Experimentally, SiC (F-43m) has a band gap of 2.2 eV (3C, 298 K). B3PW91 predicts that 3C-SiC has a calculated electronic band gap of 2.9 eV.
In the lab, Si0.5Ge0.5 (alloy, amorphous) shows an optical gap of 1.45 eV (film, hydrogenated a-Si,Ge:H, about 50 at.% Ge, glow discharge, Tauc plot). GW (G0W0@PBEsol) gives SiGe in P3m1, #156 (-0.75% biaxial strain in the (0001) plane) a calculated electronic band gap of 0.9 eV.
GW (G0W0@PBEsol) gives AlNbO₄ in P4̄m2, #115 (at 20 GPa) a calculated electronic band gap of 3.8 eV.
DFT-PBE gives WAsBi in Pmn21 a calculated electronic band gap of 0.0 eV.